Simulation summary

| crystal | system | method | remark | A_iso(²⁹Si) [MHz] | A_dip(²⁹Si) (A∥ = A_iso + 2A_dip) [MHz] |
|---|---|---|---|---|---|
| hafnon (HfSiO4) | P_Si-v_Hf associate, charge 0, spin 1/2, about C1 symmetry, nucleus: Si with 4 O at 1.61 to 1.70 Å, 1.7 Å from the atom with the most spin | DD-PBE0 on HSE06 geometries | this charge is never the stable one; the isotropic part lacks core polarization | 33.0 | -0.98 |